DFT results

MACE-MPA-0 (machine-learned potential) predicts that cubic magnesium zinc aluminum sulfide MgZnAl$_{4}$S$_{8}$ [F$\bar{4}$3m] has a ΔE$_{f}$ of -1.10 eV/atom.

LDA predicts that trigonal cadmium zinc selenide CdZnSe$_{2}$ [P3m1] has a ΔE$_{f}$ of -0.58 eV/atom.

PBE gives cubic cadmium zinc selenide Cd$_{3}$ZnSe$_{4}$ [P$\bar{4}$3m] a ΔE$_{f}$ of -0.64 eV/atom.

revPBE+D3(BJ) gives a nanosheet of rhombohedral Ga$_{2}$TeSe [R3m] (1 ML) a ΔE$_{f}$ of -0.30 eV/atom.

PET-OMat-S (machine-learned potential) predicts that monoclinic Ga$_{3}$Al$_{2}$PAs$_{4}$ [Cm] has a ΔE$_{f}$ of -0.41 eV/atom.

r²SCAN+D3(BJ) predicts that monoclinic WAsI [Pm] has a ΔE$_{f}$ of 0.15 eV/atom.

r2SCAN gives SnSi2Ge3 [P3m1] a ΔE$_{f}$ of 0.08 eV/atom.

PBE gives Sn4Se7S [R3m] a ΔE$_{f}$ of -0.33 eV/atom.

PBE gives orthorhombic tantalum niobium phosphide TaNbP$_{2}$ [Imm2] (remark: doubtful: it includes the strain energy of another functional's geometry) a ΔE$_{f}$ of -0.98 eV/atom.

PBEsol predicts that 2H delafossite AgAlO$_{2}$ has a ΔE$_{f}$ of -2.02 eV/atom.

MACE-MPA-0 (machine-learned potential) predicts that Cd6S4TeSe [C222] has a ΔE$_{f}$ of -0.60 eV/atom.

PBE+D3 predicts that monoclinic GeSnO$_{4}$ [P2$_{1}$/c] (remark: doubtful: it includes the strain energy of another functional's geometry) has a ΔE$_{f}$ of -1.70 eV/atom.

LDA gives monoclinic Mo$_{2}$Te$_{3}$S [Cm] (remark: doubtful: it includes the strain energy of another functional's geometry) a ΔE$_{f}$ of -0.47 eV/atom.

MACE-MPA-0 (machine-learned potential) gives monoclinic cadmium zinc oxide CdZn$_{6}$O$_{7}$ [C2/m] a ΔE$_{f}$ of -1.37 eV/atom.

PET-OMat-S (machine-learned potential) gives tetragonal tin antimonide SnSb [I$\bar{4}$m2] a ΔE$_{f}$ of 0.04 eV/atom.

PBEsol+D3(BJ) gives Ba3Zn3P2TeO14 [P321] (remark: doubtful: it includes the strain energy of another functional's geometry) a ΔE$_{f}$ of -2.28 eV/atom.

PBE+D3(BJ) predicts that a nanosheet of ε-InSe [P$\bar{6}$m2] (1 ML) has a ΔE$_{f}$ of -0.42 eV/atom.

MACE-MPA-0 (machine-learned potential) gives HfZr2TaO8 [I-42m] a ΔE$_{f}$ of -3.36 eV/atom.

PBEsol gives Co2ZrSi2 [I4/mmm] a ΔE$_{f}$ of -0.87 eV/atom.

r2SCAN gives cubic Sn$_{4}$Ge$_{3}$C [P$\bar{4}$3m] (remark: doubtful: it includes the strain energy of another functional's geometry) a ΔE$_{f}$ of 0.36 eV/atom.

SevenNet-0 (machine-learned potential) predicts that monoclinic SnGeSb$_{4}$S$_{8}$ [Cm] (remark: doubtful: it includes the strain energy of another functional's geometry) has a ΔE$_{f}$ of -0.23 eV/atom.

LDA predicts that monoclinic InP$_{3}$O$_{9}$ [Cc] (remark: doubtful: it includes the strain energy of another functional's geometry) has a ΔE$_{f}$ of -2.32 eV/atom.

SevenNet-l3i5 (machine-learned potential) gives monoclinic SnSiO$_{4}$ [C2] a ΔE$_{f}$ of -2.03 eV/atom.

PBE gives tetragonal LaCeO$_{2}$Te [I4mm] a ΔE$_{f}$ of -2.88 eV/atom.